Simulation summary

Calculations on O_i defect in amorphous In-Ga-Zn oxide, cation ratio In:Ga:Zn = 1:3:2 (mean over sites) with HISS + transition-state theory with r2SCAN prefactors (remark: a learned potential made the glass; not checked against measurements; it may sooner change its charge at some sites; a lower hop is often missed) yield a log10 of the lowest-barrier hop's rate per second (charge -2, the spare oxide ion moves on, at 100 °C) of -0.4, a log10 of the lowest-barrier hop's rate per second (charge -2, the spare oxide ion moves on, at 250 °C) of 3.4 and a log10 of the lowest-barrier hop's rate per second (charge -2, the spare oxide ion moves on, at 400 °C) of 5.5.

With DD-PBE0 + transition-state theory with r2SCAN prefactors, we obtain for (N2)_i in a-InGaZnO4 (270 K/ps quench) (mean over sites beside voids) (remark: a learned potential made the glass; not checked against measurements; a lower hop is often missed; one hop doesn't show how mobile it is) a log10 of the lowest-barrier hop's rate per second (charge 0, N2 moves to another place, at 100 °C) of -13.9, a log10 of the lowest-barrier hop's rate per second (charge 0, N2 moves to another place, at 250 °C) of -6.4 and a log10 of the lowest-barrier hop's rate per second (charge 0, N2 moves to another place, at 400 °C) of -2.3.